First-principles data

tetragonal BaPbHf2O6 (space group P4/mmm), under biaxial strain of -4.5% in the (001) plane / MACE-MPA-0 (machine-learned potential) / volume 13.8 Å³/atom
CoV2O5 (space group Cc) / PBE+U / net moment 0.62 μB/atom
rhombohedral HfZr2WF12 (space group R-3m) / PET-OMat-S (machine-learned potential) (remark: doubtful: it relaxed to a cell whose proportions differ from the given one's by over 8%) / shear modulus (Hill average) 20.42 GPa / Young's modulus (Hill average) 56.17 GPa / elastic constant C11 115.0 GPa / elastic constant C12 49.15 GPa / elastic constant C13 74.71 GPa / elastic constant C33 72.91 GPa
monoclinic CuAg2TeS3Br (space group Cm) / DFT-PBE / lowest optical phonon at the zone centre (negative if imaginary) 31.85 cm⁻¹
trigonal TaNb2C3 (space group P-3m1), constrained to the TaNb2N3 lattice / DFT-PBEsol / density of states within about 0.2 eV of the Fermi level 0.328 states/eV per atom
trigonal InGaSb2 (space group P3m1), -1.2% [11-20] uniaxial strain / DFT-PBEsol / lattice constant a 4.445 Å / lattice constant c 7.351 Å / density 5.698 g/cm³ / mean distance to the nearest neighbour 2.689 Å / shortest distance from Ga to its first shell of neighbours 2.654 Å / longest distance from Ga to its first shell of neighbours 2.697 Å
tetragonal Sr2BiNbO6 (space group P4/mmm) / DFT-PBEsol / lattice constant a 4.225 Å / lattice constant c 8.406 Å / density 6.342 g/cm³ / mean distance to the nearest neighbour 2.218 Å
cubic Ca3PI3 (space group Pm-3m) / hybrid DFT (HSE06) / calculated smallest direct gap 2.170 eV